Computed values

HfSi2P4 in #160, elements: metals by r2SCAN meta-GGA -> minimum swap energy ΔE_swap over pairs of unlike atoms 2.31 eV